Na₆Hf₂O₇ in C2/c was studied in DFT (r2SCAN), where its E_f equals -2.50 eV/atom.